Simulation summary

beta-SiC, point defect Cr_C, charge +2, 2 unpaired electrons, Cr relaxed off the site, like an interstitial beside a vacancy, no free-carrier scattering / r2SCAN + T-matrix and Boltzmann transport (remark: this method missed its lab check on dopants that give free carriers; the defect's scattering is probably a little low; leaves out scattering by the defect's spin or reorientation; may not be converged in the phonon mesh; rough, as it's largely extrapolated to long waves; rough, as a distortion around the defect is nearly unstable; the force constants are rough) / phononic thermal conductivity at room temperature with 1 × 10²¹ defects per cubic centimetre: 46.5 W/mK
wurtzite GaN (space group P63mc), Pd on Ga's site, neutral, 3 unpaired electrons, 1e20 defects/cm³, averaged over directions / PBEsol (partly with r2SCAN force constants) + T-matrix and Boltzmann transport (remark: the same calculation in r2SCAN missed its lab check; leaves out scattering by the defect's spin or reorientation) / phonon thermal conductivity at room temperature with the defect's mass mismatch but unchanged force constants: 174 W/mK / κ_lat at room temperature with the defect modeled as a pure force-constant perturbation: 138 W/mK
cubic diamond (C), point defect La_C, neutral, 1 unpaired electron / HSE06 (partly with r2SCAN force constants) + T-matrix and Boltzmann transport (remark: the same calculation in r2SCAN missed its lab check; leaves out scattering by the defect's spin or reorientation; rough, as it's largely extrapolated to long waves; rough, as its electronic state depends on the k-points; the force constants are rough) / phononic thermal conductivity at room temperature with 1 × 10²¹ defects per cubic centimetre: 90.0 W/mK
ZnInGaO4 (space group R3m, rhombohedral), vanadium replacing indium, ordered model, charge +1, 1 unpaired electron, no free-carrier scattering, 1e20 defects/cm³ / PBEsol (partly with r2SCAN force constants) + T-matrix and Boltzmann transport (remark: the same calculation in r2SCAN missed its lab check on dopants that give free carriers; the defect's scattering is probably a little low; leaves out scattering by the defect's spin or reorientation; the change in the bonds probably reaches beyond the atoms calculated; the real, disordered material conducts heat much less well; sensitive to a small gap between the defect's levels) / κL (⊥ c, 300 K): 21.0 W/mK / lattice thermal conductivity along the c axis at room temperature: 14.7 W/mK